DFT results

fluorinated monoclinic HfO2(001), with 7.6 bridging F per nm², then modified (added HF: 0.9 per nm²), recoil ejection of F from the surface, topmost F, bonded to 1 surface Hf atom, initial velocity along the outward normal, 1.06 nm² supercell, T = 0 K by r²SCAN -> length of its F-Hf bond to the surface (before the kick) 1.92 Å, Bader charge of the kicked F (before the kick) -0.69 e, mean Bader charge of the Hf bonded to it (before the kick) 2.72 e